First-principles data

1. nickel mononitride (F-43m): SOGGA calculated band gap 0.00 eV
2. Ti2HfC3 (P3m1): DD-RSH-CAM calculated band gap 0.96 eV